Simulation summary

r²SCAN predicts that rhombohedral Cd$_3$BeS$_2$Te$_2$ [R3m, no. 160] (remark: without LO-TO splitting) has a highest-frequency Γ mode without LO–TO splitting of 575 cm⁻¹.